DFT results

1. CaZn [Pm-3m], (110) surface, 10.2 Å film: DFT-r2SCAN work function Φ 3.1 eV
2. (010) Ba3Ag4Sn2 surface [#12], t_film = 4.8 Å: DFT-r2SCAN work function Φ 2.7 eV
3. (001) ScPtAl surface [#62], t_film = 7.5 Å: DFT-HSE06 work function Φ 3.6 eV
4. Ti4VIr3 [I4/mmm], (100) surface, 10.8 Å film: DFT-r2SCAN work function Φ 4.5 eV
5. (110) L21 ScCu2Ga surface, t_film = 4.3 Å: DFT-HSE06 work function Φ 3.7 eV
6. (100) NbWMo4 surface [#35], t_film = 6.3 Å: DFT-HSE06 work function Φ 3.8 eV
7. (11-20) AuGa surface [#194], t_film = 7.7 Å: r2SCAN+SOC work function Φ 4.4 eV
8. (110) RhPdGa surface [#107], t_film = 12.3 Å: DFT-HSE06 work function Φ 4.9 eV
9. (100) vanadium digermanide surface [#139], t_film = 4.9 Å: WC work function Φ 4.5 eV
10. VMoAs4 [Cm], (010) surface, 6.5 Å film: DFT (LDA) work function Φ 4.8 eV
11. (11-20) Cr2GaN surface [#160], t_film = 8.5 Å: GAM (remark: doubtful: the cells may be in different spin or electronic states, so their differences needn't come from the stated change) work function Φ 4.0 eV
12. ScPtGa [Pnma], (010) surface, 4.3 Å film: DFT-r2SCAN work function Φ 4.2 eV